{"compound": "Co", "space_group": "P63/mmc, #194", "system": "P randomly substituted for Co, 12.0 per 100 host sites, ferromagnetic initial configuration, static lattice, directionally averaged", "method": "PBEsol + Kubo-Greenwood", "remark": "not checked against measurements", "ρ0↑ (↑ = spin parallel to the starting moments) [micro-ohm cm]": 110, "residual resistivity ρ_↓ of the spin channel antiparallel to the initial magnetic moments [micro-ohm cm]": 220}
{"compound": "structurally amorphous FeSi2", "system": "melt-quenched, begun with parallel moments, atoms at rest", "method": "r2SCAN + Kubo-Greenwood on PBEsol geometries", "remark": "the same calculation in PBEsol missed its lab check on glasses; the cells have too few levels near the Fermi level for a sure extrapolation; the true value may be far higher, owing to localization; it may even be an insulator; such Si-rich glasses come out far too low; functionals differ widely on it; some moments ended antiparallel, which may not be the lowest order; this functional tends to overestimate metals' moments; a learned potential made the glass", "residual resistivity of one spin channel alone (spin parallel to the starting moments) [μΩ cm]": 1900, "residual resistivity of one spin channel alone (spin antiparallel to the starting moments) [μΩ cm]": 2600}
{"compound": "CoSi", "space_group": "P213, #198", "system": "site-exchange disorder, long-range order parameter 0.50, where 1 is ordered and 0 random, begun with parallel moments, atoms at rest, averaged over directions", "method": "PBEsol + Kubo-Greenwood", "remark": "not checked against measurements; the true value may be far higher, owing to localization; the lattice partly rebuilt itself on relaxing; a cell changed shape, which a film might not allow; not fully relaxed", "ρ0↑ (↑ = spin parallel to the starting moments) [micro-ohm cm]": 510, "residual resistivity ρ_↓ of the spin channel antiparallel to the initial magnetic moments [micro-ohm cm]": 530}